Formula & Space group & Functional & Remark & Maximum zone-center phonon frequency (no LO-TO splitting) [1/cm] \\
\hline
Sr4N2HCl & R-3m & PET-OMAD-S (machine-learned potential) & without LO-TO splitting & 775 \\
IrCuZnGa & No. 119 & PET-OMat-S (machine-learned potential) & without LO-TO splitting & 197 \\